DFT results

Ba₂Cu₂STeSe (Cm) (+1% biaxial strain in the (001) plane) was studied in DFT-HSE06, where its softest optical mode frequency at q = 0 (negative if unstable) equals 49.59 cm⁻¹.
TaCuAl (Imma) was studied in EAM (force field) (remark: doubtful: it relaxed to a cell whose proportions differ from the given one's by over 8%), where its softest optical mode frequency at q = 0 (negative if unstable) equals -51.04 cm⁻¹.
Within MACE-MPA-0 (machine-learned potential), AgCu₅ (Pmmm) is found to have a softest optical mode frequency at q = 0 (negative if unstable) of 74.13 cm⁻¹.
ilmenite-type ZnSnO₃ was studied in DFT-r2SCAN, where its softest optical mode frequency at q = 0 (negative if unstable) equals 118.4 cm⁻¹.
Experimentally, unstrained AlSb (F-43m) has a thermal conductivity of 0.57 W/(cm K) (300 K, lattice part). AlSb (+0.8% biaxial strain in the (110) plane) was studied in DFT-r2SCAN, where its softest optical mode frequency at q = 0 (negative if unstable) equals 309.8 cm⁻¹, its isotropic average of the lattice thermal conductivity tensor at 300 K equals 64.05 W m⁻¹ K⁻¹ and its average lattice thermal conductivity of the isotopically pure crystal at 300 K equals 68.47 W m⁻¹ K⁻¹.
Sn₅SSe₂Te₂ (I4mm) was studied in DFT-PBEsol, where its softest optical mode frequency at q = 0 (negative if unstable) equals -67.54 cm⁻¹.
MgTe (R3̄m) (+2% uniaxial strain along [11-20]) was studied in rVV10, where its softest optical mode frequency at q = 0 (negative if unstable) equals 57.36 cm⁻¹.
Within DFT-PBEsol, RbCd₄P₂Sb (R3̄m) (on the lattice of RbCd4P2As) is found to have a softest optical mode frequency at q = 0 (negative if unstable) of 29.23 cm⁻¹.
Within DFT-PBEsol, In3Al2As3P2 (R3m) is found to have a softest optical mode frequency at q = 0 (negative if unstable) of 33.66 cm⁻¹, an isotropic average of the lattice thermal conductivity tensor at 300 K of 14.16 W m⁻¹ K⁻¹, a basal-plane (⊥ c) lattice thermal conductivity at T = 300 K of 16.68 W m⁻¹ K⁻¹ and an average lattice thermal conductivity of the isotopically pure crystal at 300 K of 14.18 W m⁻¹ K⁻¹.
Within MACE-MPA-0 (machine-learned potential), Ta₂W₂CN₃ (Pmm2) is found to have a softest optical mode frequency at q = 0 (negative if unstable) of 79.99 cm⁻¹.
V₄PtZn (P4/mmm) was studied in DFT-r2SCAN, where its softest optical mode frequency at q = 0 (negative if unstable) equals 59.71 cm⁻¹.
Within DFT-r2SCAN, Ba₂ScBiO₆ (R3̄) (+1% biaxial strain in the (0001) plane) is found to have a softest optical mode frequency at q = 0 (negative if unstable) of 41.44 cm⁻¹.